| Compound | Case | Theory | Remark | log10 of the ratio of the uptake rate on Cu(111) to that on SiO₂ at 150 °C | log10 of the ratio of the uptake rate on Cu(111) to that on SiO₂ at 250 °C |
|---|---|---|---|---|---|
| clean copper (111) versus OH-terminated amorphous SiO₂ (4.1 OH/nm²) | initial uptake of HfCl4 after the inhibitor pyrrole (100 Pa; a layer with a one-molecule gap in each cell wherever it stays), partial pressure of the precursor: 10 Pa | transition-state theory on r2SCAN+rVV10 (no better than guessing on published processes) | this method missed its lab check on sticking probabilities; first steps on ideal surfaces, not a film's selectivity; one patch of a glass that a learned potential made; the slab has a lower form; this approach missed its lab check on selectivity; uptake on Cu(111) is rough; uptake on SiO2 is rough | 0.0 | 0.0 |